Calculated properties

RhPt6Au (space group P4/mmm) | DFT-r2SCAN | site moments (Rh): 1.25 μB | site moments (Au): 0.04 μB
K6Si2O7 (space group P21/c, monoclinic) | DFT-r2SCAN | field gradient Vzz (Si): 3.98 ×10²¹ V/m² | field gradient's asymmetry (Si): 0.04